Q: What does r2SCAN+rVV10 give for a surface Ti atom (bonded to 5 N, and to Xe of the adsorbate; 0.1 Å below the adsorbate-free surface's top heavy atom) beside reacted XeF2 (split into Xe (on Ti) and 2 × F (on Ti)) on clean TiN(100) surface (adsorption density 0.86 nm⁻²) (remark: other products may be lower)?
A: The shortest bond length Ti-N is 2.01 Å, the longest bond length Ti-N is 2.12 Å and the bond length Ti-Xe (to the adsorbate) is 3.26 Å.